| Crystal | Space group | Case | Theory | Work function [eV] |
|---|---|---|---|---|
| Cu3Sn | No. 139 | (100) slab, 7.7 Å thick film | HSE06 hybrid DFT | 4.47 |
| Zr2V3Ru | No. 194 | (10-10) slab, 13.6 Å thick film | HSE06 hybrid DFT | 3.35 |
| Y2Au2Pb | - | (100) film, about 8 Å thick, with Ag for the outermost Au | r2SCAN meta-GGA | 3.48 |
| RhAg3Zn4 | No. 123 | (110) slab, 4.3 Å thick film | DFT (PBEsol) | 4.51 |
| Sc6Zr2O | No. 12 | (100) slab, 17.4 Å thick film | r2SCAN meta-GGA | 3.38 |
| YScAgCu | No. 99 | (110) slab, 7.2 Å thick film | vdW-DF-cx | 2.82 |
| V5GaAl2 | - | film with its surfaces parallel to the (100) planes, t_film ≈ 9 Å, surface ∥ parent {110}_tet, In replacing the outermost Al | DFT-LDA | 4.70 |
| Ir2Rh7 | No. 162 | (11-20) slab, 9.3 Å thick film | r2SCAN-L | 4.85 |
| Ti2Pd2Sn | No. 166 | (0001) slab, 4.7 Å thick film | DFT (PBEsol) | 4.36 |
| Ti4SnC2Se | P-6m2 | (11-20) surface, 8.0 Å film | DFT-LDA | 4.09 |
| CoNi3Cu2 | No. 31 | (100) slab, 3.7 Å thick film | r2SCAN meta-GGA | 4.35 |
| HfPt2 | No. 139 | (001) slab, 13.0 Å thick film | HSE06 hybrid DFT | 4.69 |